Computed values

TiGe$_2$V$_2$O$_{10}$ (P4$_2$/mnm, no. 136) by r2SCAN+U → net moment 0.00 μB/atom
YZrCu$_2$As$_3$ (R3m, no. 160) by r²SCAN → net moment 0.00 μB/atom
Ba4Ta6O19 (I23) by r2SCANh → net moment 0.00 μB/atom
LaPt$_6$ (R$\bar{3}$m, no. 166) by r2SCAN+rVV10 → net moment 0.00 μB/atom
ScAsS (P4/nmm, no. 129) by r²SCAN → net moment 0.00 μB/atom
Ba2BiInSeS4 (Cmc21) by r2SCAN+rVV10 → net moment 0.00 μB/atom
RbBa4O4 (I4/m) by r²SCAN (remark: the magnetic order is undecided) → net moment 0.10 μB/atom
Gd$_2$W$_4$O$_{15}$ (P2$_1$/c, no. 14) by r2SCAN+rVV10 (remark: the magnetic order is undecided) → net moment 0.00 μB/atom
AgTi$_3$Te$_6$ (P$\bar{3}$1m, no. 162) by r²SCAN (remark: the magnetic order is undecided) → net moment 0.10 μB/atom
W$_4$Mo$_5$Se$_{20}$S$_{10}$ (C2, no. 5) by HSE06+D3 → net moment 0.00 μB/atom
Cs$_2$Ni$_{33}$Ge$_{15}$ (P4/mmm, no. 123) by r2SCAN+rVV10 → net moment 0.00 μB/atom
CoNi$_4$Cu$_{11}$ (P4/mmm, no. 123) by r²SCAN (remark: the magnetic order is undecided) → net moment 0.00 μB/atom
In$_9$Sn$_7$PTe$_{15}$ (R$\bar{3}$m, no. 166) by r2SCAN+rVV10 → net moment 0.00 μB/atom
AgInZrF$_8$ (P$\bar{1}$, no. 2) by HSE06 → net moment 0.00 μB/atom
V2W3Sn (P4/nmm) by r²SCAN (remark: the magnetic order is undecided) → net moment 0.00 μB/atom
Co$_5$B$_2$As (I4/mcm, no. 140) by r²SCAN → net moment 0.74 μB/atom
TlIO$_3$ (R3m, no. 160) by r²SCAN → net moment 0.00 μB/atom
BiZr$_8$Te$_{15}$ (Pm, no. 6) by r²SCAN → net moment 0.00 μB/atom
CaCeAlO$_4$ (I4mm, no. 107) by r2SCAN+U (remark: the magnetic order is undecided) → net moment 0.14 μB/atom
Tl4MgTe3 (I4/mcm) by r2SCAN+rVV10 → net moment 0.00 μB/atom
Ag$_{14}$Co$_{17}$Mn$_4$O$_{42}$ (P3, no. 143) by r2SCAN+U+rVV10 (remark: the magnetic order is undecided) → net moment 0.17 μB/atom
full-Heusler LuCo$_2$Sn by r²SCAN → net moment 0.00 μB/atom
Ba$_4$Ga$_6$O$_{13}$ (I$\bar{4}$3m, no. 217) by r²SCAN → net moment 0.00 μB/atom
Hf35TlSn3GeC28Sb10 (P3) by r²SCAN → net moment 0.00 μB/atom